[HSE06+D3(BJ)] near-interfacial O vacancy in the am-Al2O3/SnO(001) heterostructure, 0.8 Å into the amorphous Al2O3 from interface 2, at a site bonded to 2 Al (remark: one site in one model): net spin polarization N↑ − N↓ in charge state +2 = 0.00 μB, minimum aluminum–aluminum separation across the vacancy in the +2 charge state = 4.18 Å
[r2SCAN-D4/SMD//B3LYP-D4] aqueous Cd(OH)(H2O)2-SH + H3PO4 reaction (Cd–S cleavage, CdS cluster model), 3 further explicit waters, etchant at 1 mol/L, direct path with no adduct (remark: this method missed its lab check; the change with temperature is unreliable; the metal has fewer neighbors than in many solids, so may react far more easily than its film; the metal may hold too few waters; ωB97M-V's barriers on metals are below measured ones): lg(k/s⁻¹) per bond from Eyring theory at 80 °C and c(etchant) = 1 mol/L = 5.8, lg(k/s⁻¹) per bond from Eyring theory at 160 °C and c(etchant) = 1 mol/L = 7.3
[rev-vdW-DF2] atomic Si adsorbed on Ni-terminated δ-Ni2Si(100) (axes b < a < c) precovered with 15.3 Si per nm², 1.05 nm² cell (remark: this method missed its lab check on clean surfaces): reaction energy of formation from gaseous SiH4 and gaseous H2 = 0.15 eV
[DFT (r2SCAN)] interstitial hydrogen in amorphous indium silicon oxide (In:Si = 5:1), charge -1, as a hydroxyl whose O is bonded to In at 2.09 Å, In at 2.15 Å, with the next O 2.88 Å from H (remark: a learned potential made the glass; this method's wavenumbers just missed their lab check): harmonic O–H stretch wavenumber = 3237 1/cm, O-H bond length = 0.985 Å, Q_B(H) = 0.50 e
[harmonic transition-state theory on r2SCAN+rVV10//rev-vdW-DF2] the reaction Rh(EtCp)(chd)* → Rh(cyclo[CH2CHCHCHCHCH])(EtCp)* + H* on Rh(111) precovered with 7.6 CO per nm², 1.57 nm² cell, chd: 1,3-cyclohexadiene (remark: the same calculation in rev-vdW-DF2 missed its lab check on clean surfaces' barriers; any barrier to entering the layer is left out; the slab's lower magnetic state isn't used; may be too fast, as any rise to the separated fragments isn't counted): log10 of the reactive uptake coefficient at 300 °C, excluding site blocking by the layer = 0.0
[HSE06 ΔSCF on r2SCAN+rVV10 geometries] pristine am-Al2O3 surface, surface Al atom (bonded to 5 O; 2.5 Å below the adsorbate-free surface's top heavy atom) beside intact adsorbed RuCp2, coverage 0.90 per nm² (remark: its lab check passed, but had no case like this; one small patch, and a learned potential made the glass; a bond of the surface opens): Al 2p3/2 relative binding energy (substrate line set to zero) = 0.18 eV
[DFT (r2SCAN)] amorphous In-Zn oxide (In:Zn = 5:1), O atom (bonded to 3 In and 1 Zn; 3.82 Å from the defect) at two interstitial H from a split H2 (charge 0; as one H on metal and a hydroxyl; the metals nearest to either H are In at 1.8 Å, Zn at 2.3 Å, Zn at 2.4 Å, In at 2.8 Å and In at 2.8 Å) (remark: not checked against measurements; a learned potential made the glass; with the core hole its sign may differ): initial-state O 1s binding energy relative to the average for oxygen in the defect-free film = 0.30 eV, initial-state O 1s core-level shift (CLS) from the same atom's binding energy in the pristine structure = -0.05 eV
[optB88-vdW//rev-vdW-DF2] the reaction Al(N(CH3)2)2(EtCp)* → Al(N(CH3)2)2* + (EtCp)* on Al-terminated RuAl(100) (remark: the same calculation in rev-vdW-DF2 missed its lab check; an adsorbate's ring lies on the surface, and has nearly left its metal): energy barrier for the surface reaction from the adsorbed initial state = 0.55 eV
[harmonic transition-state theory on RPBE//rev-vdW-DF2] MoSi2(110) surface step SiClI3(a) → SiClI2(a) + I(a) (tetragonal phase, Mo/Si-terminated) (remark: the barrier may be too low, as DFT didn't follow the whole path): log10 of the forward rate coefficient in s⁻¹ at 200 °C = 9.4, log10 of the forward rate coefficient in s⁻¹ at 300 °C = 9.9, log10 of the forward rate coefficient in s⁻¹ at 400 °C = 10.3, base-10 logarithm of the per-site reverse rate constant in s⁻¹ at 300 °C and unit coverages = 2.2, base-10 logarithm of the reactive sticking coefficient at 300 °C = 0.0
[r2SCAN+rVV10] Ir(111), with a quarter layer of O in fcc hollows (2×2), Cl atom (bonded to Ir of the surface; one of 3 alike) of reacted SnCl4 (split into ClSn (on Ir) and 3 × Cl (on Ir)), coverage 0.98 per nm² (remark: other products may be lower): bond length between adsorbate Cl and surface Ir = 2.37 Å, height relative to the topmost heavy atom of the surface before adsorption = 1.2 Å
[optB86b-vdW on r2SCAN geometries] NiSi in Pnma, interstitial Cd (remark: not checked against measurements; it pushes an atom of Ni off its site): solution energy of Cd relative to bulk Cd = 3.39 eV
[harmonic transition-state theory on rev-vdW-DF2] the reaction SiClCH2CHCH2* → SiCH2CHCH2* + Cl* on Co/Si-terminated CoSi2(110) (remark: this method missed its lab check on barriers): base-10 logarithm of the per-site reverse rate constant in s⁻¹ at 300 °C and unit coverages = 9.1
[hybrid DFT (HSE06)] InAl3P4 in P-43m, Sb on Al's site, an ordered alloy: r_min(Sb–P), charge state q = +2 = 2.49 Å, Sb displacement from the ideal lattice site, charge state +2 = 0.01 Å, r_min(Sb–P), charge state q = 0 = 2.62 Å, Sb displacement from the ideal lattice site, charge state 0 = 0.13 Å, r_min(Sb–P), charge state q = -1 = 2.57 Å, Sb displacement from the ideal lattice site, charge state -1 = 0.75 Å
[DFT (r2SCAN)] In-Ga-Zn oxide (amorphous, 1:3:2 metal atomic ratio), O atom (bonded to 2 Ga and 1 Zn; 3.97 Å from the defect) at interstitial H (charge -1; as a hydroxyl; nearest metals Zn at 2.7 Å, Ga at 2.7 Å, Ga at 2.9 Å, In at 2.9 Å and Ga at 3.2 Å) (remark: not checked against measurements; a learned potential made the glass; metals trap two of the electrons, and in HSE06 such forms are almost never as stable as charge +1; without the cell's charged background, about 0.2 eV higher per unit of positive charge; with the core hole its sign may differ): initial-state O 1s binding energy relative to the average for oxygen in the defect-free film = 0.24 eV, initial-state O 1s core-level shift (CLS) from the same atom's binding energy in the pristine structure = 0.01 eV
[HSE06 on r2SCAN+rVV10 geometries] Ga-doped, O-deficient tetragonal Hf0.75Zr0.25O2 (P42/nmc) with Ga on 6.25% of cation sites and compensating vacancies on 1.56% of O sites, stress-free, one quasi-random Hf23Zr7Ga2O63 cell (remark: not checked against measurements; the tetragonal cell is distorted, and is tetragonal only on average): theoretical electronic band gap (counting any defect levels) = 5.82 eV
[LC-ωPBE-D3(BJ)/SMD//B3LYP-D4] aqueous reaction of water with the SiGe model cluster Si(GeH3)(OH)2-GeH3 that breaks the Si–Ge bond, 4 further explicit waters, in pure water, associative path (remark: this method missed its lab check): Gibbs free energy of the reactant complex relative to the separated reactants at 25 °C = 16.7 kJ mol⁻¹, ΔG of TS1 for Si-O bond formation at 25 °C with respect to the separate reactants = 65.6 kJ mol⁻¹, ΔG(INT1, adduct) at 25 °C relative to separated reactants = 64.7 kJ mol⁻¹, relative Gibbs energy of TS2 (Si-Ge cleavage and H transfer, 25 °C, separated reactants = 0) = 85.5 kJ mol⁻¹, Gibbs energy of the 2nd intermediate with respect to the infinitely separated reactants at 25 °C (bond ruptured, new group attached to the centre) = 67.5 kJ mol⁻¹, product-complex free energy at 25 °C, referenced to the free reactants = -69.4 kJ mol⁻¹
[hybrid DFT (HSE06)] zircon-type hafnium silicate, Al(Si)-B(Si) complex, charge -1, spin 1/2, about Cs symmetry, nucleus: O with 1 Al at 1.73 Å and 2 Hf at 2.04 to 2.15 Å, 2.77 Å from the atom with the most spin, mean of 2 alike: isotropic hyperfine interaction with the oxygen-17 nucleus = -2.42 MHz, ¹⁷O dipolar hyperfine coupling T (A∥ = a_iso + 2T) = -3.42 MHz, integrated spin magnetization in the atom's Voronoi volume = 0.017 electrons, PAW-sphere p spin population of the atom = 0.016 electrons
[hybrid DFT (HSE06)] indium phosphide (InP), Pt(In) defect, charge +1, spin 1, about Cs symmetry, nucleus: P with 1 Pt at 2.36 Å and 3 In at 2.60 to 2.61 Å, 2.36 Å from the atom with the most spin (remark: the ground state is unsure): integrated spin magnetization in the atom's Voronoi volume = 0.272 electrons, s-orbital spin population in the atom's PAW sphere = 0.016 electrons, PAW-sphere p spin population of the atom = 0.129 electrons, atomic d spin population ρ_d (PAW sphere) = 0.004 electrons
[ωB97X-D3(BJ)] product complex of the gas-phase protolysis Ru(CH3)Cp(CO)2 + N2H4 → Ru(NH2NH)(CH3)(CO)2 + CpH, singlet: separation of the hydrogen and carbon atoms between which the reaction forms a bond = 1.10 Å, Mayer bond order of the new H–C bond made by the reaction = 0.90
[LAK on r2SCAN geometries] amorphous Ga2O3 (a-Ga2O3), O atom (bonded to 3 Ga at 1.86 to 1.94 Å), defect-free, quenched sample 5 (remark: such values missed their lab check; a learned potential made the glass): NQCC C_Q for ¹⁷O = 5.09 MHz
[DFT (r2SCAN)] In-Ga-Zn oxide (amorphous, 2:1:3 metal atomic ratio), O atom (neighbours Ga at 1.89 Å (which has 5 O), Zn at 2.07 Å (4 O), In at 2.13 Å (5 O); 2.5 Å from the defect) at interstitial H (charge -1; as H on metal; nearest metals In at 1.8 Å, Ga at 1.9 Å, Zn at 2.5 Å, Zn at 3.2 Å and In at 3.3 Å) (remark: such values missed their lab check; a learned potential made the glass; usually not the lowest form at this charge; includes a lasting rearrangement of the glass): NQCC C_Q for ¹⁷O = 5.16 MHz, quadrupolar asymmetry parameter η_Q = 0.65
[DFT (r2SCAN)] Hf0.5Zr0.5O2 (polar orthorhombic, No. 29) doped with Sc and Mo on 12.5% and 6.25% of the cation sites respectively, stress-free, one quasi-random Hf13Zr13Sc4Mo2O64 cell (remark: not checked against measurements): VRH bulk modulus = 173 GPa, VRH shear modulus = 96 GPa
[hybrid DFT (HSE06)] aluminum nitride (AlN), Re(Al) defect, net spin 1 μB at charge +1 and 0 μB at charge 0 (remark: such values missed their lab check): Franck–Condon relaxation energy in charge state +1 after a vertical transition from charge state 0 = 0.72 eV, Huang–Rhys factor for lattice relaxation after the charge-state change 0 → +1, evaluated in charge state +1 = 17, effective phonon energy at charge +1, +1/0 configuration coordinate = 35 meV, Franck–Condon relaxation energy in charge state 0 after a vertical transition from charge state +1 = 0.71 eV, Huang–Rhys factor for lattice relaxation after the charge-state change +1 → 0, evaluated in charge state 0 = 16, effective phonon energy at charge 0, +1/0 configuration coordinate = 35 meV
[r2SCAN+rVV10] NbOI2-type monolayer of TaOClBr (Cl above, Br below), relaxed from a polar start (remark: this method missed its lab check; it has no polar well): δ_M along the M–O chain axis = 0.000 Å